* fluorinated α-Al2O3 (0001) surface with an F coverage of 15.3 nm⁻², ligand transfer F* + AlCl(CH3)2 → Cl* + AlF(CH3)2, which hands Cl to a top Al atom (originally bonded to 3 O and 3 F; already with 1 Cl in place of as many F), surface unit cell of 1.37 nm²: r2SCAN+rVV10 (remark: a surface atom is also pulled from its site; the product has a lower form) r(Cl–Al) for the newly formed bond, product 2.06 angstrom